DFT results

## AlFe₃Ho₂ (#166)
DFT-r2SCAN results
remark: 4f moments left out
maximum atomic magnetic moment μ_max: 2.52 μB
saturation magnetisation μ_0M_s: 0.00 T
unsigned degree of spin polarisation at E_F: 0.00 %
min(E_non-FM) − E_FM: -91 meV per magnetic atom

## LiIO₃ (#33)
DFT-HSE06 results
theoretical band gap: 5.28 eV
experiment: LiIO3 (P63): band gap = 4.0 eV (298 K)

## Mn₃Ge₂ (#166), (101̄1) surface
DFT-r2SCAN results
work function Φ: 4.30 eV

## B1 HoS
r2SCAN+rVV10 results
E_form: -2.29 eV atom⁻¹